Simulation summary

At the DD-PBE0 on HSE06 geometries level, a nearest-neighbor Zn_{Al}–C_{O} pair in alpha-Al2O3 (charge 0, spin 1/2, about C1 symmetry, nucleus: Al with 5 O at 1.87 to 1.98 Å and 1 C at 1.94 Å, 1.94 Å from the atom with the most spin) (remark: this charge is never the stable one; the isotropic part lacks core polarization) shows a ²⁷Al Fermi contact coupling A_iso of -39.2 MHz and a ²⁷Al dipolar hyperfine coupling b (A_∥ = a_iso + 2b) of -0.52 MHz.